Simulation summary

According to HSE06-D3(BJ)//r2SCAN+rVV10, the etch step (*O)SiF3 + HF(g) + NH3(g) → *OH + NH3(g) + SiF4(g) (HF breaking the last Si-O back bond, with NH3 as the proton's relay; once the site has reacted with 2 HF) on α-cristobalite SiO2(101) with 4.9 Q3 silanols per nm² (1.63 nm² slab cell) (remark: not checked against measurements; a proton is already shared or passed in the adsorbed state) has a coadsorption energy of the two molecules before reaction (negative = bound) of -1.75 eV.